compound, case, method, remark, result
non-crystalline In–Ga–Zn oxide with [In]:[Ga]:[Zn] = 3:1:2, "In atom (bonded to 6 O; 3.90 Å from the defect) at an O vacancy (charge +2; the missing O was bonded to 2 In and 1 Zn; nearest metals Zn at 2.2 Å, In at 2.3 Å, In at 2.4 Å, Zn at 2.7 Å and In at 3.0 Å)", r²SCAN, "such values missed their lab check, which had only other elements; a learned potential made the glass; includes a lasting rearrangement of the glass", indium-115 quadrupolar coupling C_Q -112 MHz; EFG tensor asymmetry 0.26
amorphous In-Zn mixed oxide with a molar In-to-Zn ratio of 1:1, "In atom (bonded to 6 O; 3.64 Å from the defect) at an O vacancy holding one H (charge +1; as H on metal; the missing O was bonded to 2 In and 2 Zn; nearest metals Zn at 1.9 Å, In at 2.1 Å, Zn at 2.6 Å, In at 3.0 Å and In at 3.6 Å)", LAK on r2SCAN geometries, "such values missed their lab check, which had only other elements; a learned potential made the glass", indium-115 quadrupolar coupling C_Q 56 MHz
In2O3 in the amorphous phase, "In atom (bonded to 5 O; 3.66 Å from the defect) at interstitial H (charge +1; as a hydroxyl; nearest metals In at 2.6 Å, In at 2.6 Å, In at 2.6 Å, In at 2.7 Å and In at 2.8 Å)", LAK on r2SCAN geometries, "such values missed their lab check, which had only other elements; a learned potential made the glass", indium-115 quadrupolar coupling C_Q -216 MHz
amorphous In-Ga mixed oxide with a molar In-to-Ga ratio of 2:1, "In atom (bonded to 5 O and 1 H; to 6 O without the defect; 2.08 Å from the defect) at an O vacancy holding one H (charge +1; as H on metal; the missing O was bonded to 4 In; nearest metals In at 2.1 Å, In at 2.1 Å, In at 2.4 Å, In at 2.5 Å and Ga at 3.4 Å)", LAK on r2SCAN geometries, "such values missed their lab check, which had only other elements; a learned potential made the glass", indium-115 quadrupolar coupling C_Q -262 MHz
amorphous In-Ga mixed oxide with a molar In-to-Ga ratio of 3:1, "In atom (with a share of the trapped electrons; neighbours O at 2.13, 2.20, 2.22 and 2.37 Å; nearest metal In at 2.88 Å; 4.44 Å from the defect) at interstitial H (charge -1; as a hydroxyl; nearest metals In at 2.5 Å, Ga at 2.7 Å, In at 2.8 Å, In at 2.8 Å and In at 3.1 Å)", LAK on r2SCAN geometries, "such values missed their lab check, which had only other elements; a learned potential made the glass; metals trap two of the electrons, and in HSE06 such forms are almost never as stable as charge +1; the sign means little, as η is near 1", indium-115 quadrupolar coupling C_Q 216 MHz; EFG tensor asymmetry 0.99
non-crystalline In–Ga–Zn oxide with [In]:[Ga]:[Zn] = 10:1:1, "In atom (bonded to 6 O; 3.79 Å from the defect) at two interstitial H from a split H2 (charge 0; as one H on metal and a hydroxyl; the metals nearest to either H are In at 1.9 Å, In at 2.0 Å, In at 2.5 Å, In at 2.6 Å and In at 2.7 Å)", r²SCAN, "such values missed their lab check, which had only other elements; a learned potential made the glass", indium-115 quadrupolar coupling C_Q 322 MHz; EFG tensor asymmetry 0.26
amorphous In-Ga-Zn oxide (In:Ga:Zn = 3:2:1), "In atom (bonded to 6 O and 1 H; to 6 O without the defect; 2.37 Å from the defect) at an O vacancy holding one H (charge -1; as H on metal; the missing O was bonded to 2 In and 1 Ga; nearest metals Ga at 1.7 Å, In at 1.8 Å, In at 2.2 Å, Ga at 3.1 Å and Ga at 3.4 Å)", HSE06 on r2SCAN geometries, "such values missed their lab check, which had only other elements; a learned potential made the glass; it may ionize in a larger cell; metals trap two of the electrons, and in HSE06 such forms are almost never as stable as charge +1", indium-115 quadrupolar coupling C_Q -314 MHz
amorphous In-Zn mixed oxide with a molar In-to-Zn ratio of 2:1, "In atom (with a share of the trapped electrons; neighbours O at 2.14, 2.18, 2.21 and 2.33 Å; nearest metal In at 2.94 Å; 1.91 Å from the defect) at an O vacancy (charge 0; the missing O was bonded to 2 In and 1 Zn; nearest metals In at 1.5 Å, In at 1.9 Å, Zn at 2.1 Å, Zn at 3.6 Å and In at 3.6 Å)", r²SCAN, "such values missed their lab check, which had only other elements; a learned potential made the glass; includes a lasting rearrangement of the glass", indium-115 quadrupolar coupling C_Q -264 MHz; EFG tensor asymmetry 0.20
amorphous In-Ga mixed oxide with a molar In-to-Ga ratio of 1:2, "In atom (bonded to 5 O at 2.05 to 2.31 Å), quenched sample no. 8, free of defects", r²SCAN, "such values missed their lab check, which had only other elements; a learned potential made the glass; the sign means little, as η is near 1", indium-115 quadrupolar coupling C_Q 118 MHz; EFG tensor asymmetry 0.99
"InGaZnO4 (amorphous, quench rate = 270 K/ps)", "In atom (bonded to 5 O; 2.72 Å from the defect) at interstitial H (charge +1; as a hydroxyl; nearest metals Zn at 2.6 Å, In at 2.6 Å, In at 2.7 Å, Zn at 2.9 Å and Ga at 3.2 Å)", r²SCAN, "such values missed their lab check, which had only other elements; a learned potential made the glass; includes a lasting rearrangement of the glass", indium-115 quadrupolar coupling C_Q 209 MHz; EFG tensor asymmetry 0.80
amorphous In-Zn mixed oxide with a molar In-to-Zn ratio of 1:3, "In atom (with a share of the trapped electrons; neighbours O at 2.20, 2.28, 2.29 and 2.31 Å; nearest metal Zn at 2.73 Å; 1.7 Å from the defect) at an O vacancy with one H 3.4 Å away (charge -1; as H on metal; the missing O was bonded to 3 In and 1 Zn; the metals nearest to the vacant site are In at 1.7 Å, Zn at 2.0 Å, Zn at 2.2 Å, Zn at 2.7 Å and Zn at 3.0 Å)", HSE06 on r2SCAN geometries, "such values missed their lab check, which had only other elements; a learned potential made the glass; it may ionize in a larger cell; metals trap two of the electrons, and in HSE06 such forms are almost never as stable as charge +1", indium-115 quadrupolar coupling C_Q -219 MHz; EFG tensor asymmetry 0.53
amorphous In-Ga mixed oxide with a molar In-to-Ga ratio of 1:1, "In atom (bonded to 5 O at 2.04 to 2.36 Å), quenched sample no. 6, free of defects", r²SCAN, "such values missed their lab check, which had only other elements; a learned potential made the glass; the sign means little, as η is near 1", indium-115 quadrupolar coupling C_Q 261 MHz; EFG tensor asymmetry 0.93
non-crystalline In–Ga–Zn oxide with [In]:[Ga]:[Zn] = 4:1:1, "In atom (bonded to 6 O; 3.54 Å from the defect) at interstitial H (charge -1; as a hydroxyl; nearest metals Zn at 2.5 Å, In at 2.5 Å, In at 2.7 Å, In at 2.8 Å and In at 3.0 Å)", HSE06 on r2SCAN geometries, "such values missed their lab check, which had only other elements; a learned potential made the glass; metals trap two of the electrons, and in HSE06 such forms are almost never as stable as charge +1; includes a lasting rearrangement of the glass", indium-115 quadrupolar coupling C_Q 75 MHz
non-crystalline In–Ga–Zn oxide with [In]:[Ga]:[Zn] = 3:1:1, "In atom (with a share of the trapped electrons; neighbours O at 2.14, 2.15, 2.18 and 2.32 Å; nearest metal Ga at 2.59 Å; 2.27 Å from the defect) at an O vacancy holding one H (charge -1; as H on metal; the missing O was bonded to 2 In, 1 Ga and 1 Zn; nearest metals Zn at 2.0 Å, Ga at 2.1 Å, In at 2.3 Å, In at 2.5 Å and In at 3.2 Å)", LAK on r2SCAN geometries, "such values missed their lab check, which had only other elements; a learned potential made the glass; it may ionize in a larger cell; metals trap two of the electrons, and in HSE06 such forms are almost never as stable as charge +1", indium-115 quadrupolar coupling C_Q 353 MHz; EFG tensor asymmetry 0.81
amorphous In-Ga-Zn oxide (In:Ga:Zn = 1:3:2), "In atom (bonded to 6 O; 3.35 Å from the defect) at an O vacancy holding two H (charge 0; as two H on metals; the missing O was bonded to 2 Ga and 2 Zn; nearest metals Zn at 1.9 Å, Ga at 2.0 Å, Ga at 2.1 Å, Zn at 2.4 Å and Zn at 3.4 Å)", r²SCAN, "such values missed their lab check, which had only other elements; a learned potential made the glass", indium-115 quadrupolar coupling C_Q 222 MHz; EFG tensor asymmetry 0.56
non-crystalline In–Ga–Zn oxide with [In]:[Ga]:[Zn] = 2:3:1, "In atom (bonded to 5 O at 2.07 to 2.19 Å), quenched sample no. 8, free of defects", r²SCAN, "such values missed their lab check, which had only other elements; a learned potential made the glass", indium-115 quadrupolar coupling C_Q 184 MHz; EFG tensor asymmetry 0.85
amorphous In-Zn mixed oxide with a molar In-to-Zn ratio of 5:1, "In atom (bonded to 5 O; to 6 O without the defect; 2.63 Å from the defect) at an O vacancy (charge +2; the missing O was bonded to 3 In; nearest metals In at 2.5 Å, In at 2.6 Å, In at 2.6 Å, In at 3.4 Å and In at 3.4 Å)", r²SCAN, "such values missed their lab check, which had only other elements; a learned potential made the glass", indium-115 quadrupolar coupling C_Q 380 MHz; EFG tensor asymmetry 0.31
non-crystalline In–Ga–Zn oxide with [In]:[Ga]:[Zn] = 5:1:3, "In atom (bonded to 6 O at 2.16 to 2.23 Å), quenched sample no. 5, free of defects", HSE06 on r2SCAN geometries, "such values missed their lab check, which had only other elements; a learned potential made the glass", indium-115 quadrupolar coupling C_Q 120 MHz
amorphous In-Zn mixed oxide with a molar In-to-Zn ratio of 1:2, "In atom (bonded to 6 O at 2.13 to 2.23 Å), quenched sample no. 7, free of defects", r²SCAN, "such values missed their lab check, which had only other elements; a learned potential made the glass", indium-115 quadrupolar coupling C_Q 80 MHz; EFG tensor asymmetry 0.57
non-crystalline In–Ga–Zn oxide with [In]:[Ga]:[Zn] = 1:3:6, "In atom (bonded to 5 O; 3.62 Å from the defect) at an O vacancy (charge +2; the missing O was bonded to 1 Ga and 2 Zn; nearest metals Zn at 2.3 Å, Zn at 2.4 Å, Ga at 2.5 Å, Zn at 2.9 Å and Ga at 3.0 Å)", r²SCAN, "such values missed their lab check, which had only other elements; a learned potential made the glass", indium-115 quadrupolar coupling C_Q 174 MHz; EFG tensor asymmetry 0.84
amorphous In-Zn mixed oxide with a molar In-to-Zn ratio of 1:5, "In atom (with a share of the trapped electrons; neighbours O at 2.12, 2.15 and 2.20 Å; nearest metal Zn at 2.73 Å; 4.56 Å from the defect) at interstitial H (charge -1; as a hydroxyl; nearest metals Zn at 2.4 Å, Zn at 2.6 Å, Zn at 2.7 Å, Zn at 2.9 Å and Zn at 3.0 Å)", r²SCAN, "such values missed their lab check, which had only other elements; a learned potential made the glass; it may ionize in a larger cell; metals trap two of the electrons, and in HSE06 such forms are almost never as stable as charge +1", indium-115 quadrupolar coupling C_Q -225 MHz; EFG tensor asymmetry 0.65
non-crystalline In–Ga–Zn oxide with [In]:[Ga]:[Zn] = 5:1:6, "In atom (bonded to 5 O and 1 H; to 6 O without the defect; 1.81 Å from the defect) at an O vacancy holding one H (charge -1; as H on metal; the missing O was bonded to 2 In and 2 Zn; nearest metals Zn at 2.0 Å, In at 2.0 Å, Zn at 2.2 Å, In at 2.4 Å and Zn at 3.1 Å)", r²SCAN, "such values missed their lab check, which had only other elements; a learned potential made the glass; it may ionize in a larger cell; metals trap two of the electrons, and in HSE06 such forms are almost never as stable as charge +1", indium-115 quadrupolar coupling C_Q -321 MHz; EFG tensor asymmetry 0.35